[r2SCAN+rVV10 fit to orders, Monte Carlo] chromium tribromide in R-3, #148: Curie point from a fit to magnetic orderings = 46 K [expt.: Curie temperature = 32.7 K (BiI3 type)]
[DFT-PBE] UMo7 in Im-3m, #229: mass density = 11.42 g cm⁻³, energy above the convex hull of competing phases = 88 meV atom⁻¹, cohesive energy = 6.22 eV atom⁻¹, Fermi-level density of states = 0.87 per eV per atom